First-principles data

Calculations on TlNbO4 in P2/c with PBEsol yield a lowest optical phonon at the zone centre (negative if imaginary) of 81.79 cm⁻¹, a mean electronic relative permittivity of 6.573 and a long-wavelength refractive index (mean over directions) of 2.564.
With MS1, we obtain for Al5PAs4 in I-4m2 a calculated band gap of 1.9 eV.
With DSH, we obtain for Ba2CaO3 in Immm (on the lattice of Ba2SrO3) a calculated smallest direct gap of 4.873 eV.
Calculations on Hf2Zr2Al3 in P6/mmm with PET-OMat-S (machine-learned potential) yield a formation energy of -0.4 eV/atom.
With r2SCAN, we obtain for tetragonal Cd2CuInS4 in I-42m a volume of 23 Å³/atom.
Calculations on hexagonal Hf2SiC in P63/mmc (on the lattice of Hf2SiN) with LDA yield a calculated band gap of 0.0 eV.
Calculations on tetragonal BaZnGa2Mg in I-4m2 (on the lattice of BaZnGa2Al) with HSE06 yield a calculated band gap of 0.0 eV.
With r2SCAN, we obtain for Ba2AlTaO6 in Fm-3m an electron effective mass of 0.93 m_e.
Calculations on CsNa2Sc3Se6 in Cm with PBEsol yield a volume of 25 Å³/atom.
With PBEsol, we obtain for ZrWSn2Se3S5 in P1 an elastic Debye temperature of 218.8 K.
With HSE06, we obtain for Sr4CdCuP2As2 in Pm a lowest optical phonon at the zone centre (negative if imaginary) of 49.07 cm⁻¹.
With HSE06, we obtain for cubic trichromium silicide in Pm-3n (-3.6% biaxial strain in the (001) plane, other dimensions held) (remark: without LO-TO splitting) a highest zone-center phonon of 515 cm-1.
With PET-OMat-S (machine-learned potential), we obtain for Mn2RuSi in F-43m a volume of 12 Å³/atom.
With PBEsol, we obtain for rhombohedral ordered GeS0.2Se0.6Te0.2 in R3m a calculated smallest direct gap of 0.336 eV.
Calculations on tetragonal AlB2P2As in I-4m2 (+2% biaxial strain in the (001) plane) with HSE06 yield a calculated band gap of 1.4 eV.
Calculations on tetragonal KLi2AsS4 in I-42m with HSE06 yield a calculated band gap of 3.0 eV.
Calculations on monoclinic TlAlCl2F4 in C2/m (on the lattice of TlGaCl2F4) with r2SCAN yield a mean distance to the nearest neighbour of 1.995 Å and a mean distance from the Al site to its 4 nearest neighbours of 1.768 Å.
With r2SCAN, we obtain for trigonal TiMoGeC3 in P3m1 (+1.6% biaxial strain in the (0001) plane, other dimensions held) a mean distance to the nearest neighbour of 2.028 Å, a shortest distance from Ge to its first shell of neighbours of 2.000 Å and a longest distance from Ge to its first shell of neighbours of 2.114 Å.
With SCAN, we obtain for monoclinic Be2Sn2BiSb3 in C2 (remark: doubtful: it includes the strain energy of another functional's geometry) a formation energy of 0.0 eV/atom.
Calculations on tetragonal Ti3Zn2Si in P4/mmm with HSE06 yield a density of states within about 0.2 eV of the Fermi level of 0.562 states/eV per atom, a shear modulus (Hill average) of 54.36 GPa, a Young's modulus (Hill average) of 142.1 GPa, an elastic constant C11 of 175.1 GPa, an elastic constant C12 of 107.6 GPa and an elastic constant C13 of 88.14 GPa.
With r2SCAN, we obtain for Ti2VSi2 in P4/mbm a density of states within about 0.2 eV of the Fermi level of 0.492 states/eV per atom.
Calculations on CdBe2Zn2Se5 in R3m with HISS+SOC yield a calculated band gap of 2.7 eV.
With HSE06, we obtain for BaSrCa4La2Ni2 in I4/mmm a density of states within about 0.4 eV of the Fermi level of 0.714 states/eV per atom, a highest zone-centre vibration of the computed cell of 178.8 cm⁻¹ and an energy of mixing from SrCa2LaNi and BaCa2LaNi in the P4/mmm structure of 2.173 meV/atom.
With PBEsol, we obtain for monoclinic Ag2ZnGeS4 in Pc (on the lattice of Ag2ZnSiS4) (remark: without LO-TO splitting) a highest zone-center phonon of 392 cm-1.